Simulation summary

Within rev-vdW-DF2//r2SCAN+rVV10, the reaction PH3(g) + CH3* → PH2* + CH4(g) (exchange with a surface group; the molecule's H atom bonds to the surface group's C atom, and the rest of the molecule stays on the surface) at a surface Ga atom at the trench's edge on β2(2×4) reconstruction of otherwise bare GaAs(001) (H adsorbed on a neighbouring As atom, 2.55 nm² slab cell) (remark: not checked against measurements) is found to have an activation barrier (from the adsorbed state) of 1.28 eV, a transition-state energy (relative to the separated reactants) of 0.65 eV and a reverse barrier (from the adsorbed products) of 1.07 eV.
OH adsorbed on fluorinated monoclinic ZrO2(001), with 7.5 bridging F per nm² (coverage 0.93 per nm², intact) was studied in RPBE-D3//r2SCAN+rVV10 (remark: not checked against measurements), where its adsorption energy (negative if bound) equals -1.08 eV.
Within HISS, defect complex V_O + 2 H near the heterointerface of an amorphous HfO<sub>2</sub> film on amorphous InGaZnO<sub>4</sub> (distance from interface 1 into the amorphous InGaZnO<sub>4</sub>: 6.3 Å) (remark: one site in one model; a nearby site is lower; a lower state of another sort isn't counted; a lower structure may be missing; the passivant doesn't stay bonded at the defect; includes a wider rearrangement of the stack; its depth differs with its charge; not checked against measurements) is found to have a binding energy (positive if bound) relative to 2 free H atoms (charge +2 before and after) of 6.01 eV.
The 13 O atoms (those within 4 Å of the defect) at an O vacancy (charge 0; the missing O was bonded to 1 In, 1 Ga and 2 Zn; nearest metals Zn at 1.8 Å, In at 1.9 Å, Zn at 1.9 Å, Ga at 2.5 Å and Zn at 3.4 Å) in amorphous 1:1:2 indium-gallium-zinc oxide was studied in DFT (r2SCAN) (remark: not checked against measurements; a learned potential made the glass), where its mean initial-state O 1s binding-energy shift (relative to the same atoms without the defect) equals 0.01 eV.
Within DFT (r2SCAN), substitutional gallium on an titanium site in a-TiB<sub>2</sub> (average over sites) (remark: a learned potential made the glass) is found to have a Bader charge of Ga of 0.55 e, a Bader volume of Ga of 12.5 Å³, a magnetic moment of Ga of 0 μB and a distance from Ga to its nearest atom of 2.24 Å.
Within LAK on r2SCAN geometries, C2/m β-Ga<sub>2</sub>O<sub>3</sub> with 8.33% La-for-Ga substitution (3.2×10²¹ dopants per cm³) (neutral dopant in a periodic supercell, site coordinated by 6 O, undoped r2SCAN lattice parameters, without SOC) (remark: not checked against measurements; the host is distorted throughout the cell) is found to have a number of free carriers per dopant in the host's bands of 0.00.
an O vacancy in amorphous In-Ga-Zn oxide (In:Ga:Zn = 10:1:1) was studied in DFT (r2SCAN) (remark: a learned potential made the glass; not checked against measurements), where its standard deviation over sites of the lowest single-hop barrier (charge +2, the vacancy moves) equals 0.28 eV.
An Ag<sub>Zn</sub>-V<sub>Zn</sub> pair in wurtzite zinc(II) oxide (total magnetic moment 0 μB for q = -1 and 1 μB for q = -2) was studied in HSE06 + one-dimensional multiphonon theory (remark: other routes probably dominate; depends on where the coupling is taken; such values missed their lab check badly, and real capture can be far faster), where its direct multiphonon capture cross-section at 300 K (hole capture at charge -2) equals 1.3e-15 cm², its direct multiphonon capture cross-section at 150 K (hole capture at charge -2) equals 1e-15 cm², its direct multiphonon capture cross-section at 450 K (hole capture at charge -2) equals 2.2e-15 cm², its direct multiphonon capture coefficient at 300 K (hole capture at charge -2) equals 1.2e-08 cm³/s and its activation energy of the capture cross-section near 300 K (hole capture at charge -2) equals 0.02 eV.
the aqueous cleavage of the Ge-Si bond of Ge(SiH3)2(OH)-SiH3 (a cluster model of SiGe) by acid hydrolysis with H3O⁺ (3 further explicit waters, etchant at 1 mol/L, an alternative to the lowest path found, dissociative path) was studied in LC-ωPBE-D3(BJ)/SMD//B3LYP-D4 (remark: this method missed its lab check; rough, as a constrained structure stands in for a saddle; probably too high, as the hydronium must stay beside the bond; ωB97M-V's barriers for Ge and SiGe are far above those from measured etch rates), where its Gibbs energy barrier at 25 °C (largest rise from the reactants or any minimum reached first) equals 201.3 kJ/mol.
Cu3Sn (Pmmn) (D0a structure, axes b < c < a, in tension along [001], other stresses relaxed) was studied in DFT (r2SCAN), where its transverse strain (along [100], at 15% tensile strain) equals -3.6 %, its transverse strain (along [100], at 16.2% tensile strain) equals -4.0 % and its transverse strain (along [100], at 17.5% tensile strain) equals -4.5 %.
Within HSE06 on r2SCAN geometries, an O atom (of a hydroxyl; neighbours Ga at 1.90 Å (which has 4 O), Zn at 2.08 Å (4 O), Zn at 2.26 Å (5 O); H at 1.012 Å; 1.01 Å from the defect) at interstitial H (charge +1; as a hydroxyl; nearest metals Ga at 2.4 Å, Zn at 2.4 Å, Zn at 2.5 Å, Ga at 2.6 Å and Zn at 2.7 Å) in amorphous ternary oxide containing gallium and zinc in a mole ratio of 1 to 5 (remark: such values missed their lab check; a learned potential made the glass; the sign means little, as η is near 1) is found to have a quadrupole coupling C_Q of ¹⁷O of 4.34 MHz and a field-gradient asymmetry η of 0.88.
The etch step O2(g) → O (on 1 Mo and 1 S) + O (on 3 Mo) (O2 breaking its O-O bond) on defective monolayer MoS<sub>2</sub> (one top-layer V_S per 16 top S sites) (A<sub>cell</sub> = 1.40 nm²) was studied in r2SCAN+rVV10, where its O-O distance at the transition state (a bond that the reaction breaks) equals 1.90 Å and its lower bound on the transition state's imaginary frequency equals 482 cm-1.
Within ωB97M-V/SMD//B3LYP-D4, the aqueous cleavage of the Si-O bond of Si(OH)2-O in the ring Si(OH)2O(SiH2O) (a cluster model of strained SiO2) by OH⁻ with N(CH3)4⁺ (3 additional explicit water molecules, 1 M preassociated etchant, associative pathway) (remark: this method missed its lab check) is found to have a Gibbs energy of the reactant complex relative to the separated reactants (25 °C) of -35.3 kJ/mol, a Gibbs energy of the first transition state relative to the separated reactants (Si-O forms and 2 H transfers, 25 °C) of 2.0 kJ/mol, a Gibbs energy of the intermediate relative to the separated reactants (adduct, 25 °C) of -59.0 kJ/mol, a Gibbs energy of the second transition state relative to the separated reactants (Si-O breaks, 25 °C) of -50.7 kJ/mol and a Gibbs energy of the product complex relative to the separated reactants (25 °C) of -124.3 kJ/mol.
AlH3(N(CH3)3) adsorbed on Al-terminated θ-CuAl2(001) precovered with 1.1 iPr-amd per nm² (1.83 nm² cell, iPr-amd: N,N'-diisopropylacetamidinate) was studied in optB88-vdW//rev-vdW-DF2 (remark: the same calculation in rev-vdW-DF2 missed its lab check on clean surfaces), where its adsorption energy (negative if bound) equals -1.46 eV.
an added Zn atom in a-Y<sub>2</sub>O<sub>3</sub> (charge state q = 0, lowest-energy site per supercell, averaged over supercells) was studied in DD-PBE0 on r2SCAN geometries (remark: not checked against measurements; a learned potential made the glass; the glass settled further in some cells), where its solution energy (against a free Zn atom) equals -0.54 eV.
Within ωB97M-V/SMD//B3LYP-D4, the breaking of the Al-N bond in a cluster model of AlN, Al(OH)<sub>2</sub>(H<sub>2</sub>O)-NHAl(OH)<sub>2</sub>(H<sub>2</sub>O), on reaction with H<sub>3</sub>PO<sub>4</sub> in the aqueous phase (3 added explicit waters, c(etchant) = 1 mol/L, via initial addition of the new group to the metal) (remark: this method missed its lab check; the metal has fewer neighbors than in many solids, so may react far more easily than its film; the metal may hold too few waters; ωB97M-V's barriers on metals are below measured ones; forms with a further bridge, which can be much lower, were left out) is found to have a log10 of the Eyring rate per bond in s⁻¹ (25 °C, 1 mol/L of etchant) of 2.6.